Calculated properties

LDA gives Zn0.67Mg0.33O:Y with compensating cation vacancies, layered hexagonal with the layers fixed flat, cation-site fractions 8.33% Y and 4.17% vacant (stress-free, one quasi-random Zn26Mg16Y4O48 cell) (remark: the same calculation in HSE06 missed its lab check) a calculated band gap E_g (counting any defect levels) of 1.46 eV.